Simulation summary

Within PBEsol, Fe3Ni4Al in No. 139 is found to have a μ₀H_K (self-consistent, PBEsol) of -0.296 T, a magnetic hardness parameter κ (self-consistent PBEsol) of 0.00, a theoretical (BH)_max limit from self-consistent PBEsol of 0 kJ/m³ and a magnetisation μ_0M calculated with the PBEsol functional of 1.22 T.
Fe2Ni5Al in No. 123 was studied in PBEsol, where its μ₀H_K (self-consistent, PBEsol) equals -1.40 T, its magnetic hardness parameter κ (self-consistent PBEsol) equals 0.00, its theoretical (BH)_max limit from self-consistent PBEsol equals 0 kJ/m³ and its magnetisation μ_0M calculated with the PBEsol functional equals 0.92 T.